Calculated properties

Within r²SCAN+rVV10, a 4H-tin(IV) sulfide(10-10) slab [P63mc, No. 186] is found to have a specific surface energy of 0.57 J/m².
a Heusler LuPd2In(3 3 1) slab was studied in r2SCAN, where its specific surface energy equals 1.36 J/m².
Within r2SCAN, a rhombohedral V10Au2Al6C5(0001) slab [R-3m, No. 166] is found to have a specific surface energy of 0.76 J/m².
a rhombohedral Pt2AuCd(10-11) slab [R-3m, No. 166] (another cut) was studied in PBE, where its specific surface energy equals 0.82 J/m².